Computed values

When monoclinic ZnGa₂Se₂S₂ (#5) is calculated with r2SCAN+D4, the mean electron mass is 0.19 electron masses.
When Al3Ga2As5 (R3m) is calculated with DFT-PBEsol, the energy of formation is -0.39 eV per atom.